At the HSE06 level, the (11-20) facet of hexagonal AlRuTi4N2 (P-6m2, no. 187) (5.9 Å thin film) shows an electron work function of 3.4 eV.
At the r2SCAN level, a (001) film of NbRhPt3 (about 8 Å thick ({110} on the underlying tetragonal axes), with Ta for the outermost Nb) shows an electron work function of 5.1 eV.
According to vdW-DF3-opt1, a slab cut parallel to the (001) plane of Ir4In2CaGe4 (ca. 13 Å thick, in the ordered crystal's own setting) has an electron work function of 5.0 eV.
According to HISS, the (110) facet of tetragonal NiIr4Y5 (P4/mmm, no. 123) (9.4 Å thin film) has an electron work function of 3.6 eV.
According to PBEsol, a slab cut parallel to the (100) plane of ZnPt5Sc2 (around 8 Å in thickness, indices relative to the ordered structure's axes, outermost Pt exchanged for Ir) has an electron work function of 4.1 eV.
According to HSE06, a (110) film of Ba2Zn (about 12 Å thick, with Ca for the outermost Ba) has an electron work function of 3.0 eV.
At the HSE06 level, the (100) facet of orthorhombic Mn3B4 (Immm, no. 71) (4.4 Å thin film) (remark: doubtful) shows an electron work function of 4.3 eV.
According to PBEsol, the (001) facet of tetragonal Ni2Mo (I4/mmm, no. 139) (5.4 Å thin film) has an electron work function of 4.2 eV.